Mo$_{2}$V$_{7}$ (100) [C2/m, #12], thickness t = 17.9 Å by HSE06 (remark: doubtful: it includes the strain energy of another functional's geometry) => surface energy per unit area 2.98 J/m²